Within DFT (r2SCAN), intermetallic Cu₃Sn [P6₃/mmc, hexagonal] ((0001) biaxial strain, ε = -1%) is found to have a half-trace of the in-plane stress tensor (compression negative) of -1.834 GPa.

Sr₂ZnO₃ (strontium zinc oxide) [Pnma, orthorhombic] (+2% (100) biaxial strain, out-of-plane dimension fixed) was studied in DFT (PBEsol), where its half-trace of the in-plane stress tensor (compression negative) equals 3.740 GPa.

Within hybrid DFT (HSE06), intermetallic Ag₁₀InSn [C2/m, monoclinic] ((001) biaxial strain, ε = +1.5%) is found to have a half-trace of the in-plane stress tensor (compression negative) of 0.772 GPa.

NO₃Sr₂Ta [Cmcm, orthorhombic] ((010) biaxial strain, ε = -2.4%) was studied in DFT (r2SCAN), where its half-trace of the in-plane stress tensor (compression negative) equals -7.097 GPa.

AuInTe2 [P1] (+1.6% biaxial strain in the (001) plane) was studied in MS0, where its half-trace of the in-plane stress tensor (compression negative) equals 0.706 GPa.

CaPbHf2O6 [Imm2] (+3% biaxial strain in the (100) plane) was studied in DFT (r2SCAN), where its half-trace of the in-plane stress tensor (compression negative) equals 9.041 GPa.